Computed values

BiBa₄SbO (space group I4mm)
functional: r²SCAN
r2SCAN λ_ep at a hole doping of 0.1 h⁺/atom: 0.15
logarithmic average phonon frequency ω_log at 0.1 holes per atom in r2SCAN: 7.1 meV
superconducting T_c from an anisotropic r2SCAN calculation at a hole concentration of 0.1 per atom: 0.0 K
superconducting critical temperature T_c at a hole concentration of 0.1 per atom in r2SCAN: 0.0 K

orthorhombic beryllium silicon nitride (space group Pna2₁)
functional: r²SCAN with the gap of HSE06, with independent particles
maximum refractive index over all polarization directions at a wavelength of 532 nm: 2.08